Computed values

CaPdCd (Pnma), r2SCAN structure, axes b < a < c by LAK + Boltzmann transport with a constant relaxation time (remark: the same calculation in r2SCAN missed its lab check on Hall coefficients for a constant mean free path; a component's sign depends on the scattering that is assumed) => weak-field ordinary Hall coefficient at 295 K with the magnetic field along the a axis -0.042 ×10⁻¹⁰ m³/C, low-field ordinary Hall constant at 295 K for a field applied along the b direction (positive if hole-like) -1.47 ×10⁻¹⁰ m³/C, normal Hall coefficient at 295 K in a weak magnetic field parallel to c (negative for n-type conduction) -0.839 ×10⁻¹⁰ m³/C, ordinary R_H at 295 K (low-field limit, directional average, negative if electron-like) -0.784 ×10⁻¹⁰ m³/C
clean (110) surface of molybdenum, tetrakis(dimethylamido)hafnium adsorbed on a full inhibitor layer of butanethiol (bound by BuSH → C4H9S* + ½ H2; 5.9 per nm²), 1.54 nm² periodic slab, gas held at 10 Pa by transition-state theory on rev-vdW-DF2//r²SCAN+rVV10 (remark: not checked against measurements; with estimated vibrations) => log10(equilibrium coverage) of the molecularly adsorbed species at 250 °C, as a fraction of sites and with reactions neglected -10.9
Pt(MeCp)(CH3) adsorbed on Si-terminated PtSi(011) (axes b < a < c) by rev-vdW-DF2 => shortest Pt-Si distance (adsorbate Pt, surface Si) 2.37 angstrom, minimum Pt-Pt bond length between adsorbate and surface 2.87 angstrom, shortest C-Si distance (adsorbate C, surface Si) 1.95 angstrom, maximum Pt-C bond length within the adsorbate 2.39 angstrom, longest C-C bond length in the adsorbate 1.51 angstrom
zinc-blende AlN co-doped with 4.17% Ti on the cation sublattice and 4.17% C on the anion sublattice, fully relaxed, single Al46Ti2C2N46 SQS by HSE06 on r²SCAN+rVV10 geometries (remark: not checked against measurements) => ΔE relative to wurtzite 54.5 meV per formula unit
clean (0001) surface of ruthenium, reaction HfCpCl3 → C5H4Cl3Hf* + H* (by C-H scission; HfCpCl3 = trichloro(cyclopentadienyl)hafnium) at a full inhibitor layer of (dimethylamino)trimethylsilane (bound by SiMe3(NMe2) → SiC5H14N* + ½ H2; 1.9 per nm²), 1.57 nm² periodic slab, gas held at 10 Pa by transition-state theory on rev-vdW-DF2//r²SCAN+rVV10 (remark: not checked against measurements; from a constrained structure, not a true saddle; the inhibitors move aside, over an unknown barrier; the top may be a constrained point on the way into the layer; with estimated vibrations) => log10 of the site-normalised net rate (s⁻¹) at 150 °C, parallel reactions not considered -8.2, log10 of the site-normalised net rate (s⁻¹) at 250 °C, parallel reactions not considered -7.0, log10 of the site-normalised net rate (s⁻¹) at 350 °C, parallel reactions not considered -6.2
gas-phase DEA channel SiF3(NH3) + e⁻ → SiF3⁻ + NH3 by B2GP-PLYP-D3(BJ)//ωB97X-D3(BJ) (remark: not checked against measurements) => 0 K thermochemical threshold energy -1.91 eV
the gas-phase reaction Si(NMe2) → Si + NMe2 by a collision-limit estimate on PBE0-D3(BJ) (remark: not checked against measurements) => log10 k_∞ (s⁻¹), upper bound, 200 °C -24.3, log10 k_∞ (s⁻¹), upper bound, 300 °C -17.1, log10 k_∞ (s⁻¹), upper bound, 400 °C -12.0
wurtzite ZnO (P63mc), interstitial N, charge 0, Cs symmetry, local vibrational mode: the 3rd highest of 3, in a phonon gap by PBEsol at r²SCAN's lattice (remark: its lab check passed, but had no case like this) => harmonic vibrational wavenumber 329 cm⁻¹
amorphous indium gallium zinc oxide with an atomic ratio of In:Ga:Zn = 1:3:6, O atom (of a hydroxyl; neighbours Ga at 1.91 Å (which has 5 O), In at 2.23 Å (6 O), Zn at 2.24 Å (6 O); H at 0.994 Å; 0.99 Å from the defect) at interstitial H (charge +1; as a hydroxyl; nearest metals Ga at 2.3 Å, Zn at 2.5 Å, In at 2.6 Å, In at 2.9 Å and Ga at 2.9 Å) by LAK on r²SCAN geometries (remark: such values missed their lab check; a learned potential made the glass) => oxygen-17 quadrupolar coupling C_Q -5.67 MHz, asymmetry parameter η of the electric field gradient tensor 0.50
amorphous In-Ga-Zn oxide (In:Ga:Zn = 2:1:1), In atom (with a share of the trapped electrons; neighbours O at 2.14, 2.20, 2.26, 2.26 and 2.40 Å; nearest metal Zn at 2.85 Å; 2.25 Å from the defect) at an O vacancy (charge 0; the missing O was bonded to 2 In, 1 Ga and 1 Zn; nearest metals Zn at 1.4 Å, In at 2.3 Å, In at 2.4 Å, Ga at 2.4 Å and Zn at 3.5 Å) by HSE06 ΔSCF on r²SCAN geometries (remark: not checked against measurements; a learned potential made the glass; it may ionize in a larger cell) => XPS chemical shift ΔE_b of the In 3d level relative to its mean in the defect-free film -1.03 eV
near-interface oxygen vacancy in a-HfO2/a-InGaZnO4, 1.9 Å into the amorphous HfO2 from interface 1, total charge +2, reaction: H in the O vacancy + H on a nearby anion → the vacancy + H2 by r²SCAN + harmonic transition-state theory (remark: one path at one site in one model; the reactants have a lower arrangement; only H's modes are counted; no tunnelling; not checked against measurements) => forward kinetic isotope effect, k_H/k_D, at 125 °C 4.0, forward kinetic isotope effect, k_H/k_D, at 400 °C 2.4
hydroxylated monoclinic HfO2(-111) surface (2.3 terminal OH/nm², 2.3 bridging OH/nm²), surface O atom (bonded to Hf, and to Hf of the adsorbate; 0.3 Å above the adsorbate-free surface's top heavy atom) beside the adsorbed product of the step O-H* + O-Hf(NEt2)3* → (O)2Hf(NEt2)2* + HNEt2 (earlier: Hf(NEt2)4 binds at O-H and loses NEt2 as HNEt2), adsorbed at an areal density of 0.76/nm² by r²SCAN ΔSCF on r²SCAN+rVV10 geometries (remark: its lab check passed, but had no case like this; the product may have lower forms) => O 1s BE (vs. E_vac of the adsorbate-free surface, one-point calibration to experiment) 534.04 eV, binding energy offset of the oxygen 1s photoemission peak from the substrate's own peak -1.16 eV, O 1s core-level shift excluding final-state screening, relative to the same line of the substrate -1.19 eV, final-state contribution to the O 1s core-level shift relative to the substrate peak 0.03 eV